{"compound": "AgAt (silver astatide)", "space_group": "Fm-3m", "system": "type: zinc blende", "method": "the RPA on a second structure type (on r2SCAN's orbitals)", "relative energy of the zinc-blende form by the RPA [meV per atom]": 8, "absolute RPA energy difference from the zinc-blende form [meV per atom]": 8}
{"compound": "K3Li2Ti2F11 (potassium lithium titanium fluoride)", "space_group": "C2/m", "method": "r2SCAN+U", "volume [Å³/atom]": 12.8}
{"compound": "Ni3MoO6 (nickel molybdenum oxide)", "space_group": "P-3m1", "method": "r2SCAN+U", "net magnetic moment [μB/atom]": 0.00}
{"compound": "B3BiSc4", "space_group": "C2/m", "method": "r²SCAN", "remark": "the magnetic order is undecided", "largest atomic moment [μB]": 0.70, "magnetisation [T]": 0.00, "size of the spin polarisation at Fermi level [%]": 0.00}
{"compound": "MoBr3 (molybdenum tribromide)", "space_group": "R-3c", "method": "a test of r2SCAN+U+rVV10's magnetic order (no splitting calculated)", "remark": "not an altermagnet", "mean altermagnetic splitting in HSE06 [eV]": 0.000}
{"compound": "MnCoIr2 intermetallic", "space_group": "Pmma", "method": "r²SCAN", "density [g/cm³]": 15.68, "energy above competing phases [meV/atom]": 101, "cohesive energy [eV/atom]": 5.69, "states at Fermi level [per eV per atom]": 0.70}
{"compound": "Sn7Se50", "space_group": "P1", "system": "no spin", "method": "r2SCAN+rVV10", "density [g/cm³]": 5.00, "cohesive energy [eV/atom]": 2.94}
{"compound": "FeSc2TaS6 (iron scandium tantalum sulfide)", "space_group": "P-31m", "method": "r2SCAN+rVV10", "volume [Å³/atom]": 19.4}
{"compound": "As2Ge2Te5", "space_group": "P-3m1", "method": "vdW-DF3-opt2", "volume [Å³/atom]": 27.9}
{"compound": "Na11BiSn4O16", "space_group": "P2", "system": "start: HSE06", "method": "GW (G0W0@HSE06)", "calculated band gap [eV]": 3.40}
{"compound": "NbCrSn4 intermetallic", "space_group": "F222", "method": "GGA-PBEsol", "shear modulus [GPa]": 54, "Young's modulus [GPa]": 135}
{"compound": "half-Heusler IrSnTa", "method": "r²SCAN", "volume [Å³/atom]": 19.8}
{"compound": "ordered Mg0.5Zn0.5O", "space_group": "P3m1", "method": "AFQMC on cohesion (against r2SCAN)", "correction by AFQMC to the cohesive energy [eV per atom]": -0.02}
{"compound": "In2W3N6 (indium tungsten nitride)", "space_group": "Cm", "method": "r²SCAN", "formation energy [eV/atom]": -0.16}
{"compound": "C2Cr5Se", "space_group": "Cmmm", "method": "r²SCAN", "formation energy [eV/atom]": -0.04}
{"compound": "Al2S3 (aluminum sulfide)", "space_group": "R-3c", "method": "r²SCAN", "bulk modulus [GPa]": 106}
{"compound": "LiFeAu2Al2 intermetallic", "space_group": "P-3m1", "method": "r²SCAN", "shear modulus [GPa]": 34, "Young's modulus [GPa]": 91}
{"compound": "ZnSn2Sb2 (zinc tin antimonide)", "space_group": "C2/m", "method": "r2SCAN+rVV10", "shear modulus [GPa]": 26, "Young's modulus [GPa]": 65}
{"compound": "Mg3Be7H20 (magnesium beryllium hydride)", "space_group": "P2_1", "method": "r2SCANh", "formation energy [eV/atom]": -0.14}
{"compound": "Th2Rh2Ga intermetallic", "space_group": "Immm", "method": "r²SCAN", "bulk modulus [GPa]": 125}
{"compound": "CoGaSn2Sb3 (cobalt gallium tin antimonide)", "space_group": "Cm", "method": "r2SCAN+rVV10", "formation energy [eV/atom]": 0.10}
{"compound": "Bi4Fe3O12 (bismuth iron oxide)", "space_group": "I-43d", "method": "r2SCAN+U", "calculated least direct gap [eV]": 0.58}
{"compound": "Zr2AlSb2 (zirconium aluminum antimonide)", "space_group": "P1", "method": "r2SCAN+rVV10", "remark": "the magnetic order is undecided", "net magnetic moment [μB/atom]": 0.00}
{"compound": "CuIn2WO4 (copper indium tungsten oxide)", "space_group": "P1", "method": "r²SCAN", "remark": "the magnetic order is undecided", "net magnetic moment [μB/atom]": 0.03}